Task: estimate the a collision-limit estimate on PBE0-D3(BJ) result for the gas-phase reaction TeMeEt → TeMe + Et (remark: not checked against measurements; spin-orbit coupling is treated only roughly).
Answer: log₁₀ of the upper-bound high-pressure-limit rate coefficient in s⁻¹ at 200 °C -4.1, log₁₀ of the upper-bound high-pressure-limit rate coefficient in s⁻¹ at 300 °C -0.1 and log₁₀ of the upper-bound high-pressure-limit rate coefficient in s⁻¹ at 400 °C 2.6

Q: What does a collision-limit estimate on PBE0-D3(BJ) give for the gas-phase reaction GaCl2(acac) → GaCl2 + acac (acac: acetylacetonato) (remark: not checked against measurements)?
A: The log₁₀ of the upper-bound high-pressure-limit rate coefficient in s⁻¹ at 200 °C is -25.6, the log₁₀ of the upper-bound high-pressure-limit rate coefficient in s⁻¹ at 300 °C is -17.4 and the log₁₀ of the upper-bound high-pressure-limit rate coefficient in s⁻¹ at 400 °C is -11.7.

Q: What does a collision-limit estimate on r2SCAN-D4//PBE0-D3(BJ) give for the gas-phase reaction TiF2Cl2 → TiF2Cl + Cl (remark: not checked against measurements)?
A: The log₁₀ of the upper-bound high-pressure-limit rate coefficient in s⁻¹ at 200 °C is -28.8, the log₁₀ of the upper-bound high-pressure-limit rate coefficient in s⁻¹ at 300 °C is -20.8 and the log₁₀ of the upper-bound high-pressure-limit rate coefficient in s⁻¹ at 400 °C is -15.2.

Q: What does a collision-limit estimate on r2SCAN-D4//PBE0-D3(BJ) give for the gas-phase reaction LaCp2Et → LaCp2 + Et (remark: not checked against measurements)?
A: The log₁₀ of the upper-bound high-pressure-limit rate coefficient in s⁻¹ at 200 °C is -7.6, the log₁₀ of the upper-bound high-pressure-limit rate coefficient in s⁻¹ at 300 °C is -3.2 and the log₁₀ of the upper-bound high-pressure-limit rate coefficient in s⁻¹ at 400 °C is -0.1.